DFT results

formula, space group, method, low-frequency dielectric constant
BiLaNa2TeS3, Pm, r2SCAN, 26.9
InYSe2S, Cc, r2SCAN, 19.5
Ag2MgSiS4, I-42m, PBEsol, 8.4
PtLiCsF6, P312, PBEsol, 5.3
CdGa2O4, P-42m, PBEsol, 8.2
MgLiRbO2, C2/m, PBEsol, 10.3
TlNa2PS4, I-42m, PBEsol, 21.0
K2CdBr4, C2/m, PBEsol, 8.7